DFT results

crystal	space group	case	functional	remark	result
elementary step RuO2* → RuO* + O* on CO-covered Ru(0001) with 3.9 preadsorbed CO per nm²	-	1.02 nm² of surface per periodic cell	harmonic transition-state theory on optB88-vdW//rev-vdW-DF2	the same calculation in rev-vdW-DF2 missed its lab check on clean surfaces' barriers; any barrier to entering the layer is left out	base-10 logarithm of the reaction probability per incident gas molecule at 300 °C, if not blocked by the layer 0.0
Ni at the Σ9 symmetric tilt grain boundary with [1-10] tilt axis and (221) habit plane in fcc Ag	-	solute concentration at the boundary of 1 atom/0.76 nm²	r2SCAN	this method missed its lab check	lowest segregation energy, referenced to a substitutional site in bulk Ag (negative values favour segregation) -0.05 eV
2H-molybdenum disulfide	P63/mmc	substitutional Be on the Mo site	DD-RSH-CAM	-	(0/1-) charge transition level above the VBM 0.37 eV; (0/1-) charge transition level below the CBM 1.10 eV; (1-/2-) charge transition level above the VBM 0.95 eV; (1-/2-) charge transition level below the CBM 0.52 eV
model native oxide of Mo: a-MoO3, 4.1 OH nm⁻²	-	reaction MoCl5 → MoCl4* + Cl* at a full inhibitor layer of ethanol (bound by EtOH + OH* → C2H5O* + H2O; 3.4 per nm²), less one molecule per cell,, supercell area 1.46 nm², p_gas = 10 Pa	transition-state theory on r²SCAN+rVV10	not checked against measurements; from a constrained structure, not a true saddle; one patch of a glass that a learned potential made; the product can fall back, so it assumes a further step that takes 1 s; the top may be a constrained point on the way into the layer; with estimated vibrations	base-10 logarithm of the per-site net rate in s⁻¹ at 250 °C, assuming no competing reactions 0.4; base-10 logarithm of the per-site net rate in s⁻¹ at 400 °C, assuming no competing reactions -2.5; base-10 logarithm of the per-site net rate in s⁻¹ at 550 °C, assuming no competing reactions -4.6